r²SCAN+rVV10//rev-vdW-DF2 predicts that *Ru(CH₂CHCHCH) → *Ru + *CH₂CHCHCH on Ru(10-11) (remark: this method puts whole depositions too far uphill) has a reaction energy (each species adsorbed separately) of -0.10 eV.